Calculated properties

With HSE06 on r2SCAN geometries, we obtain for an O atom (bonded to 1 In and 3 Zn; 3.96 Å from the defect) at interstitial H (charge -1; as a hydroxyl; nearest metals Ga at 2.5 Å, Zn at 2.5 Å, In at 2.7 Å, Zn at 3.0 Å and In at 3.1 Å) in low-density a-InGaZnO4 (ρ = 5.24 g/cm³) (remark: such values missed their lab check; a learned potential made the glass; it may ionize in a larger cell; metals trap two of the electrons, and in HSE06 such forms are almost never as stable as charge +1; includes a lasting rearrangement of the glass) a ¹⁷O quadrupolar coupling constant C_Q of 1.29 MHz.
With r2SCAN, we obtain for an O atom (bonded to 2 In and 1 Ga at 1.83 to 2.20 Å) in amorphous 5:1:3 indium-gallium-zinc oxide (quenched sample no. 1, free of defects) (remark: such values missed their lab check; a learned potential made the glass) a ¹⁷O quadrupolar coupling constant C_Q of 4.49 MHz and an EFG asymmetry parameter η of 0.57.
Calculations on an O atom (bonded to 1 In and 3 Zn; 2.97 Å from the defect) at interstitial H (charge +1; as a hydroxyl; nearest metals Zn at 2.3 Å, Zn at 2.4 Å, Zn at 2.4 Å, Zn at 2.5 Å and Zn at 2.9 Å) in amorphous indium-zinc oxide (1:5 In:Zn) with HSE06 on r2SCAN geometries (remark: such values missed their lab check; a learned potential made the glass; includes a lasting rearrangement of the glass) yield a ¹⁷O quadrupolar coupling constant C_Q of 2.60 MHz.
Calculations on an O atom (bonded to 1 Ga and 2 Zn at 1.80 to 1.96 Å) in amorphous 1:3:6 indium-gallium-zinc oxide (quenched sample no. 3, free of defects) with r2SCAN (remark: such values missed their lab check; a learned potential made the glass) yield a ¹⁷O quadrupolar coupling constant C_Q of 4.12 MHz and an EFG asymmetry parameter η of 0.86.
With LAK on r2SCAN geometries, we obtain for an O atom (bonded to 1 In, 2 Ga and 1 Zn; 2.50 Å from the defect) at an O vacancy (charge +2; the missing O was bonded to 2 In, 1 Ga and 1 Zn; nearest metals Ga at 2.1 Å, In at 2.3 Å, Zn at 2.5 Å, In at 2.7 Å and Ga at 3.6 Å) in amorphous 1:3:2 indium-gallium-zinc oxide (remark: such values missed their lab check; a learned potential made the glass; includes a lasting rearrangement of the glass; the sign means little, as η is near 1) a ¹⁷O quadrupolar coupling constant C_Q of 1.19 MHz.
With LAK on r2SCAN geometries, we obtain for an O atom (bonded to 4 Zn; 3.66 Å from the defect) at interstitial H (charge -1; as a hydroxyl; nearest metals Zn at 2.4 Å, Zn at 2.6 Å, Zn at 2.7 Å, Zn at 2.7 Å and Zn at 2.9 Å) in amorphous indium-zinc oxide (1:1 In:Zn) (remark: such values missed their lab check; a learned potential made the glass; it may ionize in a larger cell; metals trap two of the electrons, and in HSE06 such forms are almost never as stable as charge +1; includes a lasting rearrangement of the glass) a ¹⁷O quadrupolar coupling constant C_Q of -1.60 MHz.
With HSE06 on r2SCAN geometries, we obtain for an O atom (bonded to 2 In and 2 Ga; to 2 In and 1 Ga without the defect; 3.33 Å from the defect) at an O vacancy (charge 0; the missing O was bonded to 2 In and 2 Zn; nearest metals In at 1.3 Å, In at 1.8 Å, Zn at 2.3 Å, Zn at 2.7 Å and Ga at 3.5 Å) in amorphous 2:1:1 indium-gallium-zinc oxide (remark: such values missed their lab check; a learned potential made the glass; includes a lasting rearrangement of the glass) a ¹⁷O quadrupolar coupling constant C_Q of -2.33 MHz.
Calculations on an O atom (bonded to 2 Ga and 2 Zn; 3.75 Å from the defect) at interstitial H (charge +1; as a hydroxyl; nearest metals Ga at 2.4 Å, Ga at 2.4 Å, Ga at 2.7 Å, Ga at 2.8 Å and Ga at 3.2 Å) in amorphous In-Ga-Zn oxide (In:Ga:Zn = 1:2:1) with r2SCAN (remark: such values missed their lab check; a learned potential made the glass; includes a lasting rearrangement of the glass) yield a ¹⁷O quadrupolar coupling constant C_Q of 4.00 MHz and an EFG asymmetry parameter η of 0.62.